- rock-salt GeC [Fm-3m]: WC density of states N(E) averaged over approximately EF ± 0.2 eV 0.429 states/eV per atom, avg. Fermi velocity vF 7.005 10⁵ m/s
- CdAsTe3 [C2/m]: optB88-vdW (remark: doubtful) density of states N(E) averaged over approximately EF ± 0.2 eV 0.260 states/eV per atom
- AuPt [Pm-3m]: LDA density of states N(E) averaged over approximately EF ± 0.2 eV 0.733 states/eV per atom, avg. Fermi velocity vF 4.695 10⁵ m/s, energy relative to the CuPt-type phase 99.70 meV atom⁻¹
- Ni2IrPtSi4 [Pm]: r2SCAN density of states N(E) averaged over approximately EF ± 0.2 eV 0.248 states/eV per atom
- C15 ZrMo2 [Fd-3m], +1.6% uniaxial strain along [110]: r2SCAN+rVV10 density of states N(E) averaged over approximately EF ± 0.2 eV 0.515 states/eV per atom
- SnIn2CdO6 [P-6m2]: PBE density of states N(E) averaged over approximately EF ± 0.2 eV 0.087 states/eV per atom
- AuNi4La [P-6m2]: optB88-vdW density of states N(E) averaged over approximately EF ± 0.2 eV 0.965 states/eV per atom, spin polarisation in the vicinity of the Fermi level -42.49 %, max. atomic spin moment ms 0.254 Bohr magnetons
- Ir2PtNiSi4 [Pm]: PBEsol density of states N(E) averaged over approximately EF ± 0.2 eV 0.230 states/eV per atom
- GaCaLi [P-6m2], (0001)-plane biaxial strain: -0.8%: r2SCAN density of states N(E) averaged over approximately EF ± 0.2 eV 0.768 states/eV per atom, energy difference ΔE with respect to the unstrained lattice 0.867 meV atom⁻¹, mean in-plane normal stress in the tension-positive convention -0.699 GPa
- Ti2Mo2CN3 [Pmm2]: rSCAN density of states N(E) averaged over approximately EF ± 0.2 eV 0.545 states/eV per atom
- AlZn3Na [P6/mmm], with the lattice vectors of NaPt3Al: PBE (remark: doubtful) density of states N(E) averaged over approximately EF ± 0.2 eV 0.334 states/eV per atom
- W2PtAl5 [P4/mmm]: r2SCAN density of states N(E) averaged over approximately EF ± 0.2 eV 0.513 states/eV per atom
- IrCoSi4 [R-3m], at 1.5 GPa: LAK density of states N(E) averaged over approximately EF ± 0.2 eV 0.284 states/eV per atom
- NbVSe4 [P-6m2]: PBE density of states N(E) averaged over approximately EF ± 0.2 eV 0.611 states/eV per atom, spin polarisation in the vicinity of the Fermi level -17.18 %, max. atomic spin moment ms 1.223 Bohr magnetons
- AlMoTiC [P-3m1], at 4 GPa: PBE density of states N(E) averaged over approximately EF ± 0.2 eV 0.304 states/eV per atom
- CoMo3 [P4/mmm]: PBEsol density of states N(E) averaged over approximately EF ± 0.2 eV 1.179 states/eV per atom, avg. Fermi velocity vF 3.455 10⁵ m/s, spin polarisation in the vicinity of the Fermi level -15.38 %, max. atomic spin moment ms 1.275 Bohr magnetons